Computed values

Compound	Symmetry	Case	Method	Δz above the unrelaxed top layer of the terrace [Å]	d_min(W-Cu) [Å]
cubic Cu	Fm3̄m	W solute atom at the (100) surface, unreconstructed, with the step along [011], on the vicinal (9 -1 1) surface with terraces 11.4 Å wide, one W per 7.6 Å of step, with W as an adatom on the terrace	PBEsol	1.56	2.42